Computed values

amorphous oxide of Ga and Zn in the atomic ratio 1:5, Zn atom (bonded to 4 O; 3.02 Å from the defect) at an O vacancy with one H 2.3 Å away (charge -1; as H on metal; the missing O was bonded to 1 Ga and 3 Zn; the metals nearest to the vacant site are Zn at 1.3 Å, Ga at 1.5 Å, Zn at 2.0 Å, Zn at 2.4 Å and Zn at 3.5 Å)
functional: DFT-r2SCAN
remark: not checked against measurements; a learned potential made the glass; metals trap two of the electrons, and in HSE06 such forms are almost never as stable as charge +1; without the cell's charged background, about 0.2 eV higher per unit of positive charge; with the core hole its sign may differ
initial-state ΔBE(Zn 1s) vs. the Zn mean in the defect-free film: -0.15 eV
initial-state Zn 1s core-level shift (CLS) from the same atom's binding energy in the pristine structure: 0.25 eV